DFT results

Within HSE12, a neutral Hg-on-Zn antisite (next to 2 Se and 2 Te) in HgZn5Se2Te4 in P3 (36-atom cell) is found to have a calculated widest band gap in the vicinity of the Fermi level of 1.741 eV and a calculated electronic gap between occupied and empty levels of 1.741 eV.